Simulation summary

Formula & Space group & Theory & Average electron effective mass [mₑ] \\
\hline
orthorhombic CrI$_{2}$O$_{10}$Th & P2$_{1}$2$_{1}$2$_{1}$ & r2SCAN & 13.00 \\
monoclinic C$_{5}$H$_{8}$O$_{5}$Zn & P2$_{1}$/c & r²SCAN+rVV10 & 18.00 \\
trigonal As$_{2}$Se$_{6}$SnTl$_{2}$ & P-3 & r²SCAN+rVV10 & 0.40 \\
TlV2S4 & Imm2 & r2SCAN & 2.50 \\
LiLaBiH & P4/nmm & r2SCAN & 0.48 \\
monoclinic C$_{7}$H$_{6}$N$_{4}$NiS$_{2}$ & P2$_{1}$/c & r²SCAN+rVV10 & 39.00 \\
PbIn2PaBr8 & P2/m & r²SCAN+rVV10 & 11.00 \\
double perovskite O$_{6}$SbSr$_{2}$Yb & - & r2SCAN & 32.00 \\
monoclinic C$_{15}$H$_{10}$CdO$_{6}$ & P2/c & r²SCAN+rVV10 & 7.30 \\
triclinic Ga$_{2}$O$_{14}$P$_{4}$Sr & P-1 & r2SCAN & 0.51 \\
orthorhombic ethanedioic acid (C$_{2}$H$_{2}$O$_{4}$) & Pbca & r²SCAN+rVV10 & 2.00 \\
Ba2P2O7 & Amm2 & r2SCAN & 0.68 \\
orthorhombic CrHo$_{2}$S$_{4}$ & Pca2$_{1}$ & r2SCAN & 0.64 \\
K2La2USe6 & C2/m & r²SCAN+rVV10 & 47.00 \\
SrY2PdO6 & P21/c & r2SCAN & 2.70 \\
monoclinic CeNa$_{2}$O$_{4}$Y & P2/m & r²SCAN+U & 0.96 \\
triclinic Ag$_{2}$Cl$_{8}$NaRh & P-1 & r²SCAN+rVV10 & 5.30 \\
monoclinic Ag$_{3}$Br$_{2}$F$_{6}$Re & C2/m & r2SCAN & 12.00 \\
triclinic C$_{9}$H$_{18}$N$_{2}$O$_{3}$S & P-1 & r²SCAN+rVV10 & 3.30 \\
Li2PdRh2O6 & C2/m & r2SCAN & 2.00 \\
tetragonal strontium niobium oxynitride (SrNbO$_{2}$N) & P4mm & r2SCAN & 0.62 \\
orthorhombic Lu$_{3}$O$_{7}$Ru & Amm2 & r2SCAN & 4.20 \\
trigonal NaO$_{6}$SbTe & P-31c & r2SCAN & 0.46 \\
MgHfSe3 & Cmc21 & r²SCAN+rVV10 & 0.87 \\
orthorhombic BiLiO$_{4}$Zn & Imma & r2SCAN & 0.43 \\
monoclinic Mn$_{3}$N$_{9}$Sr$_{8}$ & P2$_{1}$/c & r2SCAN & 3.90 \\
CsInVCl6 & P312 & r²SCAN+U+rVV10 & 1.10 \\
Sr4NF5 & Immm & r2SCAN & 0.49 \\
orthorhombic ILi$_{4}$N & Pbcm & r2SCAN & 0.36 \\
tetragonal AgCdCuSiTe$_{4}$ & I-4 & r²SCAN+rVV10 & 0.11 \\
orthorhombic copper(II) tantalate (CuTa$_{2}$O$_{6}$) & Immm & r2SCAN & 1.60 \\
triclinic C$_{16}$H$_{11}$F$_{3}$N$_{2}$O$_{3}$ & P-1 & r²SCAN+rVV10 & 25.00 \\